Computed values

SnSc (Cmcm) by HSEsol => calculated energy band gap 0.0 eV
BiZn4Ba2P3 (C222) by r²SCAN => calculated energy band gap 0.0 eV
HfTi3Si2C6 (P3m1), -1.5% biaxial strain in the (0001) plane by HSE => calculated energy band gap 1.2 eV
WGe (P4/nmm) by HSE => calculated energy band gap 0.0 eV
2H-tungsten(IV) selenide, shear strain of +4.5% between the [11-20] and [0001] directions by GW (G0W0@PBE) => calculated energy band gap 1.5 eV [expt.: unstrained WSe2 (P63/mmc): band gap = 1.16 eV (single crystal, indirect, photocurrent spectroscopy)]
AuAg2 (Immm) by AM05 => calculated energy band gap 0.0 eV
delafossite CuYO2 (R-3m) by B3LYP => calculated energy band gap 4.5 eV [expt.: CuYO2 (phase not stated): optical gap = 3.5 eV]
RhPt2Zn (C2/m) by HSE => calculated energy band gap 0.0 eV
ordered In0.5Ga0.5As (Cm) by evGW@r²SCAN => calculated energy band gap 0.8 eV [expt.: In0.5Ga0.5As (alloy): band gap = 0.8 eV (polycrystal, 100 K, direct, n = 5e16 to 2.5e18 cm-3, photoconductivity)]
LuO2 (C2/m) by GGA-PBEsol => calculated energy band gap 3.7 eV
AuRb5O2Te (P4/mmm), lattice fixed to that of Rb5AgO2Te by HSE => calculated energy band gap 2.3 eV
LiAg3O2 (Pn-3m) by HSE => calculated energy band gap 0.0 eV